DFT results

Compound, Space group, Case, Theory, Density of states within about 0.4 eV of the Fermi level [states/eV per atom]
HfZr2TiSi8, #38, -, DFT-r2SCAN, 0.275
Sr2IrNi, #160, -, r2SCAN+rVV10, 1.137
MgIn5Se8, #119, "neutral Se vacancy (next to 3 In and 1 Mg), supercell of 28 atoms", HISS, 0.155
Cs2TaCl6, #164, -, vdW-DF-C09, 0.762